First-principles data

At the HSEsol level, LuAl2N3 in Imm2 (remark: without LO-TO splitting) shows a highest zone-center phonon of 716 cm-1.

According to HSE, the Ir-Cu compound Ir₃Cu in #123 has a density of states within about 0.2 eV of the Fermi level of 0.545 states/eV per atom, a mean Fermi velocity of 6.522 10⁵ m/s, a shear modulus (Hill average) of 167.1 GPa, a Young's modulus (Hill average) of 422.1 GPa, an elastic constant C11 of 597.8 GPa and an elastic constant C12 of 145.7 GPa.

According to vdW-DF3-opt1, Li2O in Pnma has a calculated smallest direct gap of 5.799 eV.

At the HSE level, ordered GaP₀.₆Sb₀.₄ in #160 (+3% (11-20) biaxial strain) shows a volume of 24.8 Å³/atom.